DFT-LDA gives MgZn2O3 [C2/m, monoclinic] (uniaxial strain ∥ [100]: +1.6%) a me* of 0.24 m0. revTPSS gives SrPbTi2O6 [P4/mmm, tetragonal] (+1.5% biaxial strain parallel to (001), zero out-of-plane strain) (remark: doubtful: the result may have an error that comes from the set-up or the analysis) a me* of 0.65 m0.